Computed values

r2SCAN+rVV10 predicts that an O atom (bonded to H and O; donating an H bond to F) of intact adsorbed H2O2 on a-Al2O3 (7.2 F/nm²) (0.90 nm⁻² coverage) (remark: one small patch, and a learned potential made the glass; the surface is metastable, as it has a lower form; a bond of the surface opens) has a bond length d(O-H) of 0.99 Å, a length of the O–O bond of 1.44 Å, a hydrogen-bond distance from the donated H to the F acceptor of 1.70 Å and a vertical distance above the highest heavy atom of the adsorbate-free surface of 0.8 Å.
HSEsol predicts that the B_Mg–Li_Mg complex in MgO (lowest-energy structure taken separately for each charge) (remark: not checked against measurements) has a relaxation volume for q = +1, EF at the VBM of 1.3 Å3 and a defect relaxation volume in charge state +1 at EF = E_CBM of 11.4 Å3.
rev-vdW-DF2 predicts that the transition-state structure for H diffusing into the Mo(111) slab (Γ_H = 15.5 nm⁻² (8 atoms per cell), only the most weakly bound adatom displaced, between the most stable site 0–2.15 Å deep and the most stable site 2.15–4.3 Å deep) (remark: the saddle leads to a state with another adatom moved) has a H vib. freq. (fixed host, lower of 2 modes ⊥ to path) of 1251 1/cm and a wavenumber ν̃ of the higher of two localised H modes across the path in a static lattice of 2025 1/cm.
r2SCAN molecular dynamics predicts that the recoil ejection of Hf from the surface of reconstructed bare monoclinic HfO2(001) with O then replaced by S at 0.9 per nm² (kick along the outward normal to Hf, 5 Hf-O and 1 Hf-S bonds to the surface, 0.88 Å below the highest atom, 1.06 nm² cell at 0 K) (remark: not checked against measurements) has an estimated final outward KE of escaped HfO2 following a recoil of 19.66 eV of 4.62 eV and an estimated final outward KE of escaped HfO2 following a recoil of 32.76 eV of 17.29 eV.
ωB97M-V//ωB97X-D3(BJ) gives gaseous Fe(CO)(NO)2 (name: carbonyldinitrosyliron) (remark: not checked against measurements; spin-contaminated) an electron affinity (vertical) of 1.22 eV.
DFT (r2SCAN) gives vacancy-mediated migration of Y in V2N (space group P-31m) (substituting for V, as a complex with a vacant V site) a q_Bader(Y) at the transition state of 1.43 e, a m_Y at the TS of 0.01 μ_B, a relaxation volume at the saddle point of 10.6 Å3, a shortest Y–N separation in the transition-state geometry of 2.15 Å and a shortest Y–V separation in the transition-state geometry of 2.78 Å.
rev-vdW-DF2 predicts that a single antimony atom on the clean, distorted (100) face of cubic TaN (remark: a soft, vacancy-free slab, unlike the real crystal) has a d(ad–N), shortest, most stable site of 2.27 Å, an elevation above the unadsorbed surface's outermost atom at the energetically lowest site of 1.75 Å, a Bader charge at the preferred adsorption site of -0.19 e and a Hirshfeld spin moment (absolute value) of the adsorbed atom at its global-minimum adsorption site of 0.00 μ_B.
HISS predicts that the point defect Ag_Zn in ZnSe (total magnetic moment 1 μB for q = 0 and 0 μB for q = -1) has a mass-weighted atomic displacement between the relaxed 0 and -1 charge states of 2.31 amu^½ Å and a ΔR_max between charge states 0 and -1 of 0.09 Å.
r2SCAN with semicore states predicts that an O atom (bonded to 2 Ga at 1.79 to 1.83 Å) in amorphous In-Ga oxide (In:Ga = 1:2) (defect-free, quenched sample 6) (remark: such values missed their lab check; a learned potential made the glass) has an electric quadrupole coupling constant C_Q of the O-17 nucleus of 5.56 MHz.
PBEsol on HSE06 geometries gives the N_O–Y_Hf complex in ordered Hf0.5Zr0.5O2 (space group Pc) (polar orthorhombic phase, Hf and Zr in alternate (001) planes, charge +3, spin 1/2, on the O site with 2 Hf and 1 Zr at a mean 2.11 Å, about C1 symmetry, nucleus: O with 2 Zr at 2.02 to 2.20 Å and 1 Hf at 2.13 Å, 3.25 Å from the atom with the most spin) an isotropic part of the ¹⁷O hyperfine tensor of -3.00 MHz, an axial component of the ¹⁷O hyperfine tensor, (A∥ − A_iso)/2 of -2.30 MHz, a ¹⁷O NQCC of 1.31 MHz and a Voronoi spin population of the atom of 0.013 electrons.
DFT (r2SCAN) predicts that 4H-SiC (P63mc) with Mn on 2.78% of the Si sites (1.3×10²¹ cm⁻³) (periodic array of neutral dopants, site beside 4 C (quasi-cubic), at the undoped r2SCAN lattice, site symmetry 3m) (remark: not checked against measurements; another form is close in energy, and other methods may prefer it) has a mean stress-free linear lattice strain of 0.134 %, a c-axis lattice strain upon cell relaxation of 0.021 %, a strain normal to the c axis if the cell were allowed to relax of 0.190 %, a dopant lattice expansion coefficient β = (Δa/a)/N of 1.00 Å3 and a calculated energy gap change attributable purely to doping-induced lattice strain of 0.009 eV.
rev-vdW-DF2 gives the band of the Si-Cl stretch of Cl bonded to Si (mixed with the antisymmetric Si-C stretch of C bonded to four Si; 2 modes per cell) at the reacting site after the step SiH2Cl2(g) → SiH2Cl* + Cl* (at the two atoms of one dimer (bare Si and bare C)) on (001) face of silicon (2×1 structure, rest of the surface covered with H) (A_cell = 2.4 nm²) (remark: the product may have lower forms) a ⟨d⟩ of the stretching bonds of 2.079 Å.
r2SCAN+rVV10 gives Mg/Ge co-doped rocksalt GaN with 8.33% Mg and 8.33% Ge on the cation sites (fully relaxed, single Ga40Mg4Ge4N48 SQS) a CN_eff(N) of 5.9 and an average bond distance of N to its bonded neighbors of 2.102 Å.
RPBE//rev-vdW-DF2 predicts that the reaction HI* → H* + I* on Ru(0001) precovered with 1.3 dmbd per nm² (1.59 nm² cell, dmbd: 2,3-dimethylbutadiene) (remark: any barrier to entering the layer is left out) has an apparent activation barrier, referenced to the gas-phase reactant of 0.25 eV.
hybrid DFT (HSE06) gives the point defect Li_i in ordered Mg0.125Zn0.875Se (space group F-43m) (chemically ordered alloy) a dNN(Li–Se) at q = +1 of 2.41 Å.
HSE06 on r2SCAN geometries predicts that a Zn atom (with a share of the trapped electrons; neighbours O at 1.97, 1.97 and 2.22 Å; nearest metal Zn at 2.36 Å; 2.2 Å from the defect) at interstitial H (charge -1; as a hydroxyl; nearest metals Zn at 2.2 Å, Zn at 2.5 Å, Zn at 2.6 Å, In at 2.8 Å and In at 2.9 Å) in amorphous ternary oxide containing indium and zinc in a mole ratio of 1 to 2 (remark: such values missed their lab check; a learned potential made the glass; it may ionize in a larger cell; metals trap two of the electrons, and in HSE06 such forms are almost never as stable as charge +1) has a C_Q(⁶⁷Zn) of 21.9 MHz and a quadrupolar asymmetry of 0.50.
hybrid DFT (HSE06) predicts that a C dangling bond (backed by three C) with added H near the interface of SiO2 on diamond(111) (0.9 Å into the diamond from interface 1) (remark: one site in one model; a lower structure may be missing; not checked against measurements) has a binding energy of H relative to a free H atom (positive if bound), charge state 0 before and after binding of 4.51 eV, a binding energy (positive if bound) relative to a free H atom (Fermi level at the VBM of diamond) of 4.51 eV, a binding energy (positive if bound) relative to a free H atom (Fermi level at mid-gap of diamond) of 4.51 eV and a binding energy (positive if bound) relative to a free H atom (Fermi level at the CBM of diamond) of 2.41 eV.
rev-vdW-DF2//r2SCAN+rVV10 gives the reaction F(g) → F(surface) on initially bare HfN(100), after adsorbing 2.5 F per nm² (0.81 nm² cell) (remark: not checked against measurements) a mean energy of reaction for building up this coverage from zero of -6.32 eV.
PBEsol ΔSCF on r2SCAN geometries predicts that the In_Ge–V_Ge complex in Ge (at the measured lattice, charge -1, atom: Ge with 3 Ge at 2.46 to 2.49 Å and 1 In at 2.83 Å, 2.2 Å from the defect) (remark: such values missed their lab check; the ground state's spin is unsure; one k-point can split like atoms by about 0.3 eV; less sure, as charge may have moved towards the hole) has an EB(Ge 2p) − EB(Ge 2p, perfect crystal) of -0.72 eV.
DFT (r2SCAN) gives BeTe (space group F-43m) (fully relaxed (111)[11-2] shear deformation) a minimum eigenvalue of the acoustic tensor at 38.5% shear strain of 5.8 GPa.
B3LYP-D4/C-PCM predicts that the first transition state in the aqueous cleavage of the Si-N bond of Si(OPO(OH)2)(OH)2-NHSiH3 (a cluster model of nitride in phosphoric acid) by H2PO4⁻ (3 further explicit waters, etchant at 1 mol/L, associative path; at this point: Si-O forms) has a Si–N(leaving group) distance of 1.843 Å, an absolute value of the imaginary frequency of 92 1/cm, a d(Si–O) of the forming bond of 2.527 Å and an angle of the bond being formed to the leaving-group bond of 173 degrees.
rev-vdW-DF2 gives the reaction SiCl4* → SiCl3* + Cl* on Si-terminated tetragonal WSi2(112) precovered with 7.2 N per nm² (1.24 nm² cell) (remark: this method missed its lab check on clean surfaces' barriers; the barrier may be too high, as the path starts above the reactants' lowest state; the saddle has no imaginary mode on a rigid slab; the surface itself rearranges; the layer rearranges into a higher form than its reference, and a lower one may exist; the clean surface's value is doubtful) an ETS(covered) − ETS(clean), both relative to the gas phase of 0.80 eV.
RPBE on rescaled r2SCAN geometries gives a free-standing 1 nm thick (0001) film of Cu2Al3 (space group P-3m1) (10 atomic layers, both faces Al-terminated and cut 0.95 Å above the next Cu layer, 300 K, current along [1-100]) (remark: not checked against measurements) a width-normalised Sharvin conductance GSh/W of 10.7 G₀/nm, a ballistic conductance per unit cross-sectional area of 0.816 ×10¹⁵ S/m², a ratio of ballistic conductance per cross-sectional area to that of the bulk of 1.32 and a conductivity ratio σ/σ_bulk assuming equal, constant relaxation times of 1.15.
transition-state theory on RPBE//r2SCAN+rVV10 gives the reaction AsH3(g) → AsH2* + H* (dissociative adsorption; AsH2 goes to the Ge atom and H to the P atom) at the two atoms of one dimer (bare Ge and bare P) on 2×1 reconstruction of the clean Ge(001) surface (lateral cell area of 2.56 nm²) (remark: r2SCAN+rVV10 missed its lab check on barriers) a log10(rate/s⁻¹) per free site from the gas at 1 Torr, 300 °C of -2.4, a log10(rate/s⁻¹) per free site from the gas at 1 Torr, 400 °C of -1.7 and a log10(rate/s⁻¹) per free site from the gas at 1 Torr, 500 °C of -1.1.